First-principles data

compound & symmetry & method & result \\
\hline
La3Co7C2 & R-3m & DFT-r2SCAN & d ln M/d ln V 8.21; inverse volume compressibility 122 GPa \\
K$_{5}$AuO$_{2}$Te & P4/mmm & r2SCAN+rVV10 shifted to the HSE06 gap & RI at 589 nm (polarization ⊥ c) 1.83; refractive index n$_{c}$ at 589 nm 1.99 \\
MgZnAl2 & I4/mmm & DFT-r2SCAN & free-carrier plasma energy without interband screening 9.89 eV; minimum unscreened plasma energy over polarizations 9.60 eV; lowest plasmon excitation energy 13.92 eV; localized surface plasmon resonance quality factor −ε$_{1}$/ε$_{2}$ at 633 nm 0.87; solar absorptance of an opaque sample 14 %; daylight transmittance of a 10 nm film 8 % \\
Rb2MgCdCl6 & R-3m & r2SCAN+rVV10 & in-plane electron effective mass m*$_{ab}$ 0.42 m0; effective electron mass in the c direction 0.96 m0 \\
MnGa$_{2}$AlSe$_{6}$ & C2/c & DFT-r2SCAN & formation energy per atom -0.71 eV per atom \\
La$_{4}$AlSn$_{8}$ & Pmm2 & DFT-r2SCAN & Sn 5s orbital occupancy per atom 1.4; occupied Sn 5s band centre relative to E$_{F}$ -7.07 eV; Sn 5p orbital occupancy per atom 2.6; occupied Sn 5p band centre relative to E$_{F}$ -2.32 eV \\
CaLa$_{2}$MnO$_{6}$ & R$\bar{3}$ & r2SCAN+U & Bader partial charge averaged over Ca sites 1.52 e; Bader partial charge averaged over La sites 2.13 e; Bader partial charge averaged over Mn sites 2.01 e; Bader partial charge averaged over O sites -1.30 e \\
Ca3ZnSn2 & Pnma & DFT-r2SCAN & Zn 3d orbital occupancy per atom 10; occupied Zn 3d band centre relative to E$_{F}$ -7.66 eV; Sn 5s orbital occupancy per atom 1.7; occupied Sn 5s band centre relative to E$_{F}$ -7.20 eV; Sn 5p orbital occupancy per atom 4.3; occupied Sn 5p band centre relative to E$_{F}$ -1.73 eV \\
Ca$_{5}$Si$_{4}$ & C2/m & DFT-r2SCAN & ratio of absorption cross-section to particle volume for a small sphere suspended in water at wavelengths of 400 to 700 nm 11 μm²/μm³; ratio of absorption cross-section to particle volume for a small sphere suspended in water at wavelengths of 700 to 1350 nm 4.5 μm²/μm³ \\
La6Ag3Zn & P21/m & DFT-r2SCAN & resistivity–mean free path product along the worst axis 46.5 ×10⁻¹⁶ Ω m² \\
AgReF$_{6}$ & R$\bar{3}$ & DFT-HSE06 & calculated E$_{g}$ (direct) 1.78 eV \\
Ta4FeNi & P4/mcc & DFT-r2SCAN & main component V$_{zz}$ of the EFG tensor at Ta 8.94 ×10²¹ V/m²; quadrupole asymmetry parameter for tantalum 0.67; unsigned quadrupole coupling constant (QCC) of Ta 685 MHz; highest-frequency Ta NQR line 140 MHz; main component V$_{zz}$ of the EFG tensor at Fe 0.29 ×10²¹ V/m²; quadrupole asymmetry parameter for iron 0.00 \\
RbC8 & Fddd & DFT-r2SCAN & Bader partial charge averaged over Rb sites 0.79 e; Bader partial charge averaged over C sites -0.10 e \\
Ho$_{5}$V$_{2}$O$_{12}$ & P$\bar{1}$ & r2SCAN+U & effective hole mass parallel to a 3.1 m0 \\
Y4PtAsS2 & P2/m & DFT-r2SCAN & interband imaginary permittivity ε″ at 3 eV 7.7; interband imaginary permittivity ε″ at 5 eV 8.0 \\
Tl2NpF6 & Cmcm & DFT-r2SCAN & magnetization M 0.00 μB/atom \\
K$_{4}$CuAgSb$_{2}$ & C2/m & DFT-HSE06 & calculated E$_{g}$ (direct) 1.97 eV; calculated fundamental gap including spin–orbit effects 1.70 eV; calculated minimum direct band gap with spin-orbit coupling 1.95 eV \\
KLiRuCl6 & P-31c & DFT-HSE06 & calculated E$_{g}$ (direct) 1.79 eV \\
CsTl2MnCl5 & I4/mcm & r2SCAN+U+rVV10 & size of the spin moment per manganese atom with spin-orbit interaction included 4.30 μ_B \\
BaIrPdGa$_{2}$ & P4/nmm & DFT-r2SCAN & ω$_{p}$ 4.01 eV; rms band velocity at the Fermi level 4.84 ×10⁵ m/s; product of electrical resistivity ρ and carrier mean free path λ 15.5 ×10⁻¹⁶ Ω m²; plasma frequency along the direction where it is lowest 2.95 eV; largest principal value of ω$_{p}$ 4.45 eV; ρλ product along the best axis 12.8 ×10⁻¹⁶ Ω m² \\
tin(II) phosphate (Sn$_{3}$(PO$_{4}$)$_{2}$) & C2/c & DFT-r2SCAN & mean Bader atomic volume of tin 23.9 Å³; mean Bader atomic volume of phosphorus 2.8 Å³; mean Bader atomic volume of oxygen 16.0 Å³ \\
Cs$_{2}$ThCl$_{4}$F$_{2}$ & C2/m & r2SCAN+rVV10 & average volume per atom 29.7 Å³ per atom \\
TlCdMoF$_{7}$ & Cmcm & r2SCAN+U & conduction-band effective mass 4.50 m0 \\
Ta$_{2}$Nb & P$\bar{3}$m1 & DFT-r2SCAN & free-carrier plasma energy without interband screening 6.87 eV; lowest plasmon excitation energy 21.79 eV; localized surface plasmon resonance quality factor −ε$_{1}$/ε$_{2}$ at 633 nm 0.41; solar absorptance of an opaque sample 32 %; daylight transmittance of a 10 nm film 36 %; width of the photon-energy range with hyperbolic dispersion 0.00 eV \\